| formula | symmetry | case | theory | average distance d$_{avg}$ from Ti to the 12 nearest atoms [Å] |
|---|---|---|---|---|
| orthorhombic ordered Hf$_{1.5}$Ti$_{1.5}$Au | Pmmm | superlattice with a 1 + 1 repeat | r2SCAN | 3.003 |